Computed values

DFT (r2SCAN) run on Mn2Co2GeSi (P4mm, #99) finished: modulus of rigidity (G) = 60 GPa, elastic modulus (E) = 155 GPa
DFT (r2SCAN) run on tetragonal gadolinium molybdate finished: modulus of rigidity (G) = 31 GPa, elastic modulus (E) = 79 GPa
DFT (r2SCAN) run on Pr4Ru3Rh12Hg9B8 (C2/m, #12) finished: modulus of rigidity (G) = 29 GPa, elastic modulus (E) = 79 GPa
DFT (PBEsol) run on CsHf8Zr4N16 (R-3m, #166) finished: modulus of rigidity (G) = 34 GPa, elastic modulus (E) = 89 GPa